r2SCAN+U predicts that K3Mn2O8 [C2/m, No. 12] has a density of states at the Fermi energy of 0.29 per eV per atom.